First-principles data

Task: estimate the r2SCAN+rVV10 result for WS2 multilayer (6 layers, AbA/BcB/AbA/BcB/CaC/BcB stacking, bottom to top) (sites lettered from the bottom, anions in capitals) (remark: not checked against measurements).
Answer: mean electrostatic potential at the atomic positions in layer 2 referenced to that in layer 1 (bottom layer counted first) -45.9 mV, electron transfer into layer 2 from the underlying layer 1 1.65 ×10¹² cm⁻², mean electrostatic potential at the atomic positions in layer 3 referenced to that in layer 2 (bottom layer counted first) 54.8 mV, electron transfer into layer 3 from the underlying layer 2 -1.74 ×10¹² cm⁻², mean electrostatic potential at the atomic positions in layer 4 referenced to that in layer 3 (bottom layer counted first) -55.1 mV and electron transfer into layer 4 from the underlying layer 3 1.73 ×10¹² cm⁻²

Task: estimate the rev-vdW-DF2 with spin-orbit coupling result for a 5-layer stack of InSe in AbbA CaaC BccB CaaC AbbA stacking (sites lettered from the bottom, anions in capitals) (remark: not checked against measurements).
Answer: mean electrostatic potential at the atomic positions in layer 2 referenced to that in layer 1 (bottom layer counted first) 30.5 mV, mean electrostatic potential at the atomic positions in layer 3 referenced to that in layer 2 (bottom layer counted first) 12.9 mV, mean electrostatic potential at the atomic positions in layer 4 referenced to that in layer 3 (bottom layer counted first) -12.9 mV and mean electrostatic potential at the atomic positions in layer 5 referenced to that in layer 4 (bottom layer counted first) -30.5 mV